Simulation summary

Task: estimate the HLE17 result for a 2D slab of Br2ClCr in C2/m (1 layer thick).
Answer: largest spin moment on one atom 3.310 μB

Task: estimate the rev-vdW-DF2 result for H6MnNaRb2 in P-3m1.
Answer: largest spin moment on one atom 2.041 μB